HSE gives interstitial magnesium in 3C-carborundum a d<sub>min</sub>(Mg–C), q = +2 of 1.94 Å.